Computed values

ωB97X-D3(BJ) run on Ir(acac) + CH3CH2I → Ir(C2H5)(acac)I (oxidative addition, gas phase), acac: acetylacetonate finished: ΔrS(298 K, 1 bar) = -183.2 J/(mol K), zero-point energy correction to the reaction enthalpy = 1.5 kJ mol⁻¹
ωB97X-D3(BJ) run on gas-phase ligand-exchange reaction MoO2Cl2 + Zn(C2H5)2 → MoO2(C2H5)Cl + Zn(C2H5)Cl finished: ΔrS(298 K, 1 bar) = 5.7 J/(mol K), zero-point energy correction to the reaction enthalpy = 0.5 kJ mol⁻¹
ωB97X-D3(BJ) run on gas-phase protolysis Ir(acac)(cod) + HCl → Ir(cod)Cl + Hacac, Hacac: acetylacetone (enol), acac: acetylacetonate, cod: 1,5-cyclooctadiene finished: ΔrS(298 K, 1 bar) = 59.4 J/(mol K), zero-point energy correction to the reaction enthalpy = 9.7 kJ mol⁻¹
ωB97X-D3(BJ) run on the gas-phase protolysis SiH3CH3 + HCl → SiH3Cl + CH4 finished: ΔrS(298 K, 1 bar) = -4.7 J/(mol K), zero-point energy correction to the reaction enthalpy = 8.1 kJ mol⁻¹